Simulation summary

[DFT-r2SCAN] Mg4Al3GaAs4O4 [P1, no. 1]: ⟨d_NN⟩ for Al = 1.824 Å
[DFT-r2SCAN] Al3In2NAs4 [Imm2, no. 44]: ⟨d_NN⟩ for Al = 2.321 Å
[DFT-PBEsol] In2Al2S2TeSe [Pm, no. 6]: ⟨d_NN⟩ for Al = 2.275 Å